r²SCAN+U gives FePb2AgSr2O6 [Pnc2] a density of 7.31 g/cm^3 and an E_hull (compound itself excluded from the hull) of 17 meV/atom. r²SCAN+rVV10 predicts that Ca(OH)2 (hydrated lime) [P2_1/c] has a density of 2.65 g/cm^3, an E_hull (compound itself excluded from the hull) of 11 meV/atom and a crystal binding energy relative to isolated atoms of 4.56 eV per atom. As measured, Ca(OH)2 (P-3m1) has a density of 2.3 g/cm³ (298 K) and a cohesive energy of 2097.9 kJ/mol (298 K, standard enthalpy of atomisation). r2SCAN meta-GGA predicts that Al2CuTc [P4/mmm] has a density of 6.73 g/cm^3, an E_hull (compound itself excluded from the hull) of -12 meV/atom, a crystal binding energy relative to isolated atoms of 4.76 eV per atom and a density of states at the Fermi level of 0.30 per eV per atom. r2SCAN meta-GGA gives HfP2S6 [Fdd2] a density of 2.88 g/cm^3, an E_hull (compound itself excluded from the hull) of -35 meV/atom and a crystal binding energy relative to isolated atoms of 4.23 eV per atom.